According to rev-vdW-DF2, the band of the Si-H stretch of SiH bonded to three Si (2 modes per cell) beside the reacting site before the step Si2H6(g) → SiH3* + SiH3* (at two bonded surface atoms (bare Ge and bare Ge)) on (110)-oriented silicon with hydrogen surface termination outside the reaction site (1.3 nm² cell) (remark: not checked against measurements) has an absolute IR intensity A per cell (E-field perpendicular to the surface) of 20 km/mol. According to DFT (PBEsol), the band of the antisymmetric Hf-O stretch of O bonded to C and Hf (one mode per cell) at the reacting site after the step O-H* + Hf(OEt)4 → O-Hf(OEt)3* + EtOH on α-cristobalite SiO2(101) slab bearing 4.9 single silanols (≡Si-OH) per square nanometer of surface (1.6 nm² cell) (remark: not checked against measurements; the product may have lower forms) has an absolute IR intensity A per cell (E-field perpendicular to the surface) of 0.4 km/mol. According to DFT (PBEsol), the band of the antisymmetric C-H stretch of CH3 bonded to N (the 2nd highest in wavenumber of 3 such; 8 modes per cell) at the reacting site after the step Hf(NMe2)4 → Hf(NMe2)3* + NMe2* on bare (111)-oriented Ir (1.0 nm² cell) (remark: not checked against measurements; the product may have lower forms) has an absolute IR intensity A per cell (E-field perpendicular to the surface) of 43 km/mol. According to HSE06-D3(BJ), the band of the symmetric N-H stretch of hydrogen-bonded NH2 bonded to Si (one mode per cell) at the reacting site after the step N-H* + RuCp2 → N-Ru(C5H5)* + CpH on β-Si3N4(0001) with NH2 and NH coverages of 6.0 and 6.0 nm⁻² (1.5 nm² cell) (remark: not checked against measurements; the product may have lower forms) has an absolute IR intensity A per cell (E-field perpendicular to the surface) of 7.4 km/mol. According to DFT (PBEsol), the band of the scissor of SiH2 bonded to C and Ge (one mode per cell) at the reacting site after the step SiH3CH3(g) → SiH2CH3* + H* (at the two atoms of one dimer (bare Ge and bare Ge)) on clean (2 × 1) Ge(001) surface (2.6 nm² cell) (remark: not checked against measurements; the product may have lower forms; rough, from few k-points) has an IR intensity per cell summed over both in-plane directions of 87 km/mol. At the DFT (PBEsol) level, the band of the bend of OH bonded to two Hf (mixed with the antisymmetric Hf-O stretch of O bonded to two Hf; the 4th highest in wavenumber of 4 such; one mode per cell) at the reacting site after the step O-H* + Hf(OMe)4 → O-Hf(OMe)3* + MeOH on hydroxylated monoclinic HfO2(-111), with 2.3 terminal OH and 2.3 bridging OH per nm² (1.3 nm² cell) (remark: not checked against measurements; the product may have lower forms) shows an absolute IR intensity A per cell (E-field perpendicular to the surface) of 33 km/mol. At the DFT (PBEsol) level, the band of the Hf-Cl stretch of Cl bonded to Hf (one mode per cell) at the reacting site after the step HfCl4 → HfCl3* + Cl* on O/W(110) (2×1), 0.5 ML in threefold hollow sites (1.1 nm² cell) (remark: not checked against measurements; the product may have lower forms) shows an absolute IR intensity A per cell (E-field perpendicular to the surface) of 44 km/mol. At the DFT (PBEsol) level, the band of the symmetric Mo-Si stretch of SiH bonded to three Mo (one mode per cell) at the reacting site before the step Cl* + SiH3* → SiH3Cl (earlier: SiH3Cl dissociates at its bond to Cl) on bare (110)-oriented Mo (1.1 nm² cell) (remark: not checked against measurements) shows an absolute IR intensity A per cell (E-field perpendicular to the surface) of 2.0 km/mol. At the DFT (PBEsol) level, the band of the symmetric N-C stretch of CH2 bonded to C and N (mixed with the C-C stretch of CH3 bonded to C; rock of CH3 bonded to C; the higher in wavenumber of 2 such; one mode per cell) at the reacting site before the step O-SiH2(NEt2)* + H2O → O-SiH2(OH)* + HNEt2 (earlier: SiH2(NEt2)2 binds at O-H and loses NEt2 as HNEt2) on amorphous InGaZnO4 with 6.9 OH per nm² (1.2 nm² cell) (remark: not checked against measurements; one small patch, and a learned potential made the glass) shows an absolute IR intensity A per cell (E-field perpendicular to the surface) of 13 km/mol. According to rev-vdW-DF2, the band of the Ru-C stretch of CH bonded to two C, Pt and Ru (mixed with the skeletal bend at CH bonded to two C, Pt and Ru; 2 modes per cell) at the reacting site after the step Pt(MeCp)Me3 → C9H15Pt* + H* (Pt(MeCp)Me3 dissociates at a C-H bond of the ring's methyl) on bare (0001)-oriented Ru (1.0 nm² cell) (remark: not checked against measurements; the product may have lower forms) has an absolute IR intensity A per cell (E-field perpendicular to the surface) of 14 km/mol. According to r²SCAN+rVV10, the band of the antisymmetric deformation of CH3 bonded to N (mixed with the umbrella of CH3 bonded to N; the higher in wavenumber of 2 such; 2 modes per cell) at the reacting site after the step SiMe3(NMe2) → SiMe3* + NMe2* on bare monoclinic ZrO2 (-111) slab (1.3 nm² cell) (remark: not checked against measurements; the product may have lower forms) has an absolute IR intensity A per cell (E-field perpendicular to the surface) of 5.7 km/mol. At the DFT (PBEsol) level, the band of the symmetric Si-C stretch of CH3 bonded to Si (one mode per cell) at the reacting site before the step O-SiMe3* + ZnEt2 → O-ZnEt* + SiMe3Et (earlier: SiMe3(NMe2) binds at O-H and loses NMe2 as HNMe2) on hydroxylated α-Al2O3(0001) surface with 15.3 bridging OH groups per nm² (1.4 nm² cell) (remark: not checked against measurements) shows an absolute IR intensity A per cell (E-field perpendicular to the surface) of 4.9 km/mol.